Formula	System	Method	Remark	Energy required to break up into separate 2- and 2-atom clusters on the surface [eV]
Rh_4/α-MoO₃(010) (clean surface)	lowest form found, unreacted with the surface	rev-vdW-DF2	the same calculation in r2SCAN+rVV10 missed its lab check; includes a change of depth between the clusters	0.60
1T-HfS₂-monolayer-supported Pd4 cluster	lowest form found, unreacted with the surface	HSE06+D3(BJ)//r2SCAN+rVV10	the same calculation in r2SCAN+rVV10 missed its lab check; rests on an intact structure that is metastable against reacting with the surface	0.05